Simulation summary

The (110) face of cubic palladium cadmium hydride (Pd6Cd2H) (space group Fm-3m) was studied in r2SCAN, where its surface energy equals 1.4 J/m². Within r2SCAN, the (10-11) face of hexagonal hafnium tantalum boride (Hf2TaB6) (space group P6/mmm) is found to have a surface energy of 3.1 J/m². The (001) face of tetragonal Y3Co2B2N3 (space group I4/mmm) was studied in r2SCAN, where its surface energy equals 1.2 J/m². Within r2SCAN, the (100) surface of UNiAs2 (space group P4/nmm) is found to have a surface energy of 1.2 J/m².